According to r2SCAN, the (1 0 0) face of ScMn<sub>4</sub>P<sub>2</sub> (#136) (d<sub>slab</sub> = 13.5 Å) (remark: doubtful) has a work function of 4.83 eV.
At the HISS level, V2OH2F2 (C2/c) shows a calculated E<sub>gap</sub> of 4.05 eV.
According to r2SCAN, tin incorporated on the indium sublattice in Ag<sub>5</sub>In (#160) (substitution level 1/4) (remark: doubtful) has an electronic DOS in a window of about ±0.4 eV centered on the Fermi energy of 0.246 states/eV per atom.
At the PBEsol level, the (0 0 1) face of CaPd<sub>4</sub>P<sub>2</sub> (#136) (d<sub>slab</sub> = 7.4 Å) shows a work function of 4.29 eV.
According to r2SCAN, the (1 0 0) face of Ti<sub>2</sub>Ga<sub>3</sub> (#83) (d<sub>slab</sub> = 21.7 Å) has a work function of 4.11 eV.
At the HSE06 level, Pb7S2Se3Te2 (P-1) shows a calculated largest gap near E<sub>F</sub> of 0.872 eV and a calculated ε(lowest unoccupied) − ε(highest occupied) of 0.872 eV.
According to r2SCAN, the (1 0 1) face of V<sub>4</sub>Fe<sub>5</sub>Ga (#123) (d<sub>slab</sub> = 8.4 Å) (remark: doubtful) has a work function of 3.86 eV.
According to r2SCAN, a neutral vacant titanium site (next to 1 Al, 8 Ru and 5 Ti) in Ti<sub>2</sub>Ru<sub>3</sub>Ni<sub>2</sub>Al<sub>3</sub> (#99) (40-atom simulation cell) has an average outward displacement of the defect's nearest neighbors of -0.023 angstrom and a maximum host-atom displacement of 0.113 angstrom.
According to PBEsol, a neutral cadmium antisite on the zinc site (site 2 of 2) in BeCdZn<sub>2</sub>S<sub>4</sub> (#160) (32-atom cell, chemical potentials of the pure elements) has a formation energy E<sub>f</sub> of 0.63 eV.
At the r2SCAN+SOC level, boron incorporated on the aluminum sublattice (next to 1 N) in In<sub>3</sub>Al<sub>2</sub>N<sub>4</sub>As (#8) (substitution level 1/6) shows an electronic DOS in a window of about ±0.4 eV centered on the Fermi energy of 0.047 states/eV per atom.
At the SOGGA level, ordered Hf<sub>2.5</sub>Zr<sub>3.5</sub>FeNi (#5) (remark: doubtful: it includes the strain energy of another functional's geometry) shows a Hf<sub>6</sub>FeNi–Zr<sub>6</sub>FeNi mixing energy (I4/mmm endmembers as reference) of 15.04 meV/atom.
According to PBEsol, a neutral vacant fluorine site in a sheet of Sc<sub>2</sub>CF<sub>2</sub> (35-atom simulation cell) (remark: doubtful) has a work function of 3.49 eV.